wurtzite AlN with Mg on 16.7% of the cation sites and Hf on 16.7% of the cation sites, (0001) film at -2% biaxial strain, one quasi-random Al32Mg8Hf8N48 cell by DFT (LDA) (remark: the same calculation in r2SCAN+rVV10 missed its lab check) → ε_∞,⊥ 5.14, electronic contribution-only relative permittivity ε_∞,33, 3 ∥ c 5.41
SiCl(CH3)3 adsorbed on W(110) by optB88-vdW//rev-vdW-DF2 (remark: the same calculation in rev-vdW-DF2 missed its lab check) → adsorption energy E_ads (negative = bound) -0.74 eV, ΔE_form (ref. CH4(g), SiH4(g), HCl(g), H2(g)) -1.12 eV
B2 ruthenium monosilicide, r2SCAN lattice parameters and atomic positions by HSE06 + Boltzmann transport with a constant mean free path (remark: the same calculation in r2SCAN missed its lab check; the mean Hall coefficient's sign depends on the scattering that is assumed) → normal Hall coefficient at 295 K (low field, negative for n-type conduction) -2.05 ×10⁻¹⁰ m³/C
low-density a-InGaZnO4 (ρ = 5.53 g/cm³), O atom (bonded to 1 In and 2 Ga at 1.83 to 2.20 Å), sample 5, generated by quenching, no defect introduced by HSE06 on r2SCAN geometries (remark: such values missed their lab check; a learned potential made the glass) → oxygen-17 quadrupolar coupling C_Q 6.11 MHz
beta-Ga2O3 [C2/m], W on Ga's site, charge +2, spin 1/2, on the Ga site with 6 O at a mean 2.00 Å, about Cs symmetry, nucleus: Ga with 4 O at 1.82 to 1.91 Å, 3.51 Å from the atom with the most spin, mean of 2 alike by hybrid DFT (HSE06) (remark: the isotropic part lacks core polarization) → ⁶⁹Ga isotropic hyperfine coupling 14.6 MHz, dipolar hyperfine coupling T(⁶⁹Ga) (A∥ = A_iso + 2T) 0.92 MHz
the aqueous cleavage of the Sn-O bond of Sn(OH)3-OSn(OH)3 (a cluster model of SnO2) by water, 2 further explicit waters, in pure water, hydrolysis by r2SCAN-D4/SMD//B3LYP-D4 (remark: this method missed its lab check; in ωB97M-V/SMD it lies below a neighboring minimum, so is no barrier from that side; includes the metal's uptake of water; the metal may hold too few waters; forms with a further bridge, which can be much lower, were left out) → Gibbs energy of activation Δ‡G from separated reactants (tin–oxygen bond cleavage, T = 25 °C) -43.7 kJ/mol
amorphous Al2O3 surface with an OH density of 7.2 nm⁻², reaction [C4H4N]* + MoO2Cl2 → Cl* + [C4H4N]MoO2Cl at a full inhibitor layer of pyrrole (bound by pyrrole + OH* → C4H4N* + H2O; 2.7 per nm²), A = 1.11 nm², P = 10 Pa by transition-state theory on optB88-vdW//r2SCAN+rVV10 (remark: not checked against measurements; one patch of a glass that a learned potential made; the slab has a lower form; with estimated vibrations) → lg(k/s⁻¹) for the reaction starting from the adsorbed state, 400 °C 1.9
bare Mo(110), tricarbonyl(trimethylenemethane)ruthenium adsorbed on a full inhibitor layer of butylphosphonic acid (bound by BuPO3H2 → PC4H10O3* + ½ H2; 5.9 per nm²), 1.54 nm² cell, gas at 10 Pa by transition-state theory on optB88-vdW//r2SCAN+rVV10 (remark: not checked against measurements; with estimated vibrations) → log₁₀ of the equilibrium fractional surface coverage of the undissociated molecule at 250 °C, reactions excluded -10.2
α-cristobalite SiO2(101) with 4.9 single silanols per nm², band of the O-H stretch of OH bonded to Si (one mode per cell) at the reacting site after the step O-HfCl3* + H2O → O-HfCl2(OH)* + HCl (earlier: HfCl4 binds at O-H and loses Cl as HCl), 1.6 nm² cell by DFT (PBEsol) (remark: such values missed their lab check in r2SCAN+rVV10; the product may have lower forms) → ω_harm 3670 cm^-1
CHC(CF3)O adsorbed on the Ir (111) facet by rev-vdW-DF2 → minimum adsorbate–surface C–Ir distance 2.13 Å, minimum adsorbate–surface O–Ir distance 2.08 Å, d(C–H) in the adsorbate 1.10 Å, max. C-C bond length (adsorbate) 1.54 Å, d(C–O) in the adsorbate 1.26 Å, largest C-F bond length inside the adsorbate 1.35 Å
gaseous SbO(OH)2, name: dihydroxooxoantimony by ωB97X-D3(BJ) → vibrational zero-point energy 0.770 eV, lowest harmonic vibrational wavenumber 138 cm^-1, highest vibrational frequency in the harmonic approximation 3873 cm^-1
carbon (C) [Fd-3m], H substitutional, q = +1, H displaced from the lattice site after relaxation by DFT (r2SCAN) → d(H–C) for the nearest C atom among the neighbours of H and of its original site 1.05 Å, longitudinal spring constant between hydrogen and its nearest carbon atom among the neighbors of its relaxed and initial positions 35.3 eV/Å², hydrogen–carbon separation (2nd–4th closest C atoms neighbouring H or its initial position) 2.00 Å, H–C stretching force constant for the 2nd to 4th nearest C among the neighbors of H and of its initial site 1.2 eV/Å²
free pair of neutral hydrogen and xenon atoms, state: lowest found, energy reference: free atoms by scalar-relativistic Hartree-Fock (remark: not checked against measurements) → interatomic potential energy U(r) at r = 2 Å 1.049 eV, interatomic potential energy U(r) at r = 2.2 Å 0.658 eV, interatomic potential energy U(r) at r = 2.4 Å 0.406 eV, interatomic potential energy U(r) at r = 2.6 Å 0.246 eV, interatomic potential energy U(r) at r = 2.8 Å 0.146 eV
the aqueous equilibrium [Ce(H2O)8]³⁺ + H3SiO4⁻ ⇌ [Ce(H3SiO4)(H2O)7]²⁺ + H2O, ligand, in any protonation state: silicate by PBE0-D3(BJ)/SMD//B3LYP-D4 with no outer waters (remark: the same calculation in ωB97M-V/SMD missed its lab check; the method's mean absolute error on like measurements is 8.8 log units) → base-10 logarithm of the binding constant K at 25 °C 12.3
gas-phase dissociative electron attachment e⁻ + Ti(NH2)(NMe2)2 → Ti(NMe2)2 + NH2⁻ by ωB97M-V//ωB97X-D3(BJ) (remark: not checked against measurements) → thermochemical reaction threshold ΔE(0 K) 3.46 eV
aqueous [Cu(C2O4)(H2O)4], octahedral, doublet, ligand bound by 2 carboxyl O; ligand, in any protonation state: oxalate by B3LYP-D4/C-PCM with no outer waters → length of the O–H bond to the most positive H atom 0.972 Å, zero-point vibrational energy (ZPVE) 319.9 kJ/mol, CN(Cu) 6